DFT results

At the r2SCAN+rVV10 level, TlVMo<sub>3</sub>S<sub>8</sub> [R-3m, no. 166] shows a net moment of 0.00 μB per atom.